Computed values

substitutional oxygen on the carbon site in the vicinity of the polar-face 4H-SiC/SiO<sub>2</sub> interface, 0.1 Å into the amorphous SiO2 from interface 2, the C face, (000-1), of 4H-SiC against SiO2, at a site bonded to 4 Si, Fermi level at the VBM of 4H-SiC, against O2 molecules and graphite; DFT-HSE06 (remark: one site in one model; not checked against measurements); ΔE<sub>f</sub>, charge state +2 -3.85 eV; ΔE<sub>f</sub>, charge state +1 -2.15 eV; ΔE<sub>f</sub>, charge state 0 -0.32 eV
the aqueous cleavage of the Si-Si bond of Si(OH)3-SiF3 (a cluster model of silicon) by OH⁻, 3 further explicit waters, etchant at 1 mol/L, associative path; LC-ωPBE-D3(BJ)/SMD//B3LYP-D4 (remark: this method missed its lab check; in ωB97M-V/SMD it lies below a neighboring minimum, so is no barrier from that side); free energy of the third transition state (2 hydrogen transfers) relative to the isolated reactants at 25 °C 5.1 kJ/mol
gaseous InF(OH)2, name: fluorodihydroxoindium; binary-encounter-Bethe (BEB) theory on G0W0 levels//ωB97X-D3(BJ) (remark: this method missed its lab check); σ<sub>max</sub> (total electron-impact ionization) 9.28 Å²
(101) surface of α-cristobalite SiO<sub>2</sub> with 4.9 Q³ silanols/nm², band of the O-H stretch of weakly hydrogen-bonded OH bonded to Si (3 modes per cell) at the reacting site after the step O-SiMe3* + WF6 → O-WF5* + SiMe3F (earlier: SiMe3(NMe2) binds at O-H and loses NMe2 as HNMe2), cell area 1.6 nm²; DFT-PBEsol (remark: the product may have lower forms); average length of the bonds undergoing the stretching vibration 0.980 Å
wurtzite gallium nitride, Al-Li pair (Al<sub>Ga</sub>–Li<sub>Ga</sub>), μ<sub>tot</sub>(q = -1) = 1 μB, μ<sub>tot</sub>(q = -2) = 0 μB; HSE06 + one-dimensional multiphonon theory (remark: the carrier changes its orbital on the way; such values missed their lab check badly, and real capture can be far faster); direct non-radiative multiphonon capture cross-section for electrons at room temperature, defect initially in charge state -1 2.2e-23 cm²; direct non-radiative multiphonon capture cross-section for electrons at 450 K, defect initially in charge state -1 2.4e-22 cm²; C<sub>n</sub> (300 K, direct multiphonon capture, defect charge q = -1 before capture) 5.7e-16 cm³/s; thermal activation energy of σ<sub>n</sub> near 300 K, electron capture at q = -1 0.14 eV
TaTiN<sub>2</sub> [#141], Sb diffusion by exchange with a vacancy, atomically ordered alloy, impurity substituting for nitrogen and paired with a vacant nitrogen site; optB86b-vdW on r2SCAN geometries (remark: the same calculation in r2SCAN missed its lab check); diffusion activation energy at constant vacancy concentration 1.82 eV
ZrO2/SiO2 on Si(001), Si atom (bonded to 3 Si at 2.35 to 2.42 Å; 0.0 Å from the defect's centre; 0.4 Å into the Si from the Si/SiO2 interface at the channel's lower face) at a Si dangling bond (backed by three Si) (charge -1; 0.4 Å into the Si from the Si/SiO2 interface at the channel's lower face) in a stack; HSE06 ΔSCF (remark: atoms' shifts narrowly missed their lab check; one small model of the interface; the frozen core made Si's shifts 12% too large in test molecules); Si 2p binding energy shift with respect to the same atom without the defect -1.44 eV
amorphous oxide of In and Zn in the atomic ratio 1:1, O atom (neighbours In at 2.02 Å (which has 5 O), In at 2.05 Å (5 O), Zn at 2.09 Å (5 O), Zn at 2.33 Å (5 O); 2.54 Å from the defect) at an O vacancy (charge +2; the missing O was bonded to 3 In and 1 Zn; nearest metals Zn at 1.8 Å, In at 2.5 Å, In at 2.7 Å, In at 2.7 Å and Zn at 3.0 Å), spectrum broadened by 1 eV, photon energies calibrated using the experimental ZnO peak; LAK with a full core hole on r2SCAN geometries (remark: not checked against measurements; a learned potential made the glass; includes a lasting rearrangement of the glass); O K-edge absorption cross section at the 1st of 4 peaks 0.73 Mb; absolute height of the 2nd of 4 peaks in the oxygen K-edge absorption spectrum 0.83 Mb; O K-edge XANES intensity at the top of peak 3 of 4 (as a cross section) 0.65 Mb; O K-edge XAS peak cross-section (peak 4 of 4) 0.41 Mb